Simulation summary

When Re on Al's site in Al7BN8 in Cm (an ordered alloy, on the 4b site with 4 N neighbours at a mean 1.90 Å) is calculated with DD-RSH-CAM, the nearest-neighbor Re-N distance (charge state +4) is 1.75 Å, the distance of the Re atom from the lattice site, charge +4 is 0.13 Å, the nearest-neighbor Re-N distance (charge state +3) is 1.79 Å, the distance of the Re atom from the lattice site, charge +3 is 0.14 Å, the nearest-neighbor Re-N distance (charge state +2) is 1.82 Å and the distance of the Re atom from the lattice site, charge +2 is 0.21 Å.